Computed values

[HSE06, on the structure from r²SCAN] BaSr₂O₃ (space group P-3m1): electronic permittivity in HSE06 = 3.50
[HSE06, on the structure from r²SCAN+rVV10] AgAlTeS (space group Cc): electronic permittivity in HSE06 = 6.22
[HSE06, on the structure from r²SCAN+rVV10] BaTeO₃ (space group P2₁/m): electronic permittivity in HSE06 = 3.56
[HSE06, on the structure from r²SCANh] La3Ga3Al2SnO14 (space group P321): electronic permittivity in HSE06 = 3.48
[HSE06, on the structure from r²SCAN+rVV10] CuPt-ordered GaAlAs2 (space group R3m): electronic permittivity in HSE06 = 9.36
[HSE06, on the structure from r²SCAN+U] CoO2 (space group C2/m): electronic permittivity in HSE06 = 9.19
[HSE06, on the structure from LAK] ZnTe: electronic permittivity in HSE06 = 7.40; vs experiment: electronic permittivity = 7.3 (cubic, 300 K)